Calculated properties

CuInSn2 (P4/mmm, #123), neutral copper vacancy defect, 32-atom cell | GGA-PBEsol | density of states within about 0.4 eV of the Fermi level 0.398 states/eV per atom
ScNi8Au3 (R3m) | HSE | density of states within about 0.4 eV of the Fermi level 0.594 states/eV per atom
Pt5AlSi (P4/mmm), neutral Si vacancy, 28-atom cell | HSE | density of states within about 0.4 eV of the Fermi level 0.479 states/eV per atom
Ti2Ir2Co2ZnGa (P-4m2, #115), magnesium atom occupying a titanium lattice site (site 2 of 2), 1 in 8 | N12 | density of states within about 0.4 eV of the Fermi level 0.496 states/eV per atom | spin polarisation near the Fermi level 18.46 % | net spin moment of the cell 1.817 μB | largest spin moment on one atom 0.275 μB
InMn2Rh3 (P4/mmm, #123) | optB88-vdW | density of states within about 0.4 eV of the Fermi level 0.701 states/eV per atom | spin polarisation near the Fermi level 59.98 % | largest spin moment on one atom 3.496 μB
La3Fe2Sn7 (P2/m), Ca substituting for La (next to 4 Fe and 10 Sn), 1 in 6 | WC | density of states within about 0.4 eV of the Fermi level 0.716 states/eV per atom | spin polarisation near the Fermi level -23.92 % | net spin moment of the cell 5.487 μB | largest spin moment on one atom 1.526 μB
Cu2AlTeSe2 (Cm, #8), chlorine atom occupying a tellurium lattice site, 1 in 6 | HISS | density of states within about 0.4 eV of the Fermi level 0.390 states/eV per atom
Mg2HfCu9 (R-3m, #166), cobalt atom occupying a copper lattice site (site 1 of 3), 1 in 36 | r²SCAN (remark: doubtful: the run may have ended in a false, metastable or unconverged electronic or spin state) | density of states within about 0.4 eV of the Fermi level 0.501 states/eV per atom | net spin moment of the cell 0.000 μB | largest spin moment on one atom 0.002 μB